Calculated properties

| crystal | symmetry | system | method | remark | DOS near E_F (about ±0.4 eV) [states/eV per atom] |
|---|---|---|---|---|---|
| In12 Mg1 Sn3 | P4/mmm | - | mBEEF | - | 0.414 |
| Au3 Mg5 | I4/mcm | Au-site Zn (next to 10 Mg), 16.7% Zn doping | r²SCAN | doubtful | 0.230 |
| NbW3Mo2 | P4/mmm | - | r²SCAN | - | 0.452 |
| Hf1 Se6 Ta1 Zr1 | P3m1 | Se-site Cl (site 2 of 6), 1 in every 24 substituted | HSE06+D3(BJ) | - | 0.291 |